compound, symmetry, method, E_f [eV/atom]
ullmannite-type BiIrSe, -, PET-MAD-S 1.6 (machine-learned potential), -0.32
DyO4W, Cmmm, r²SCAN, -2.81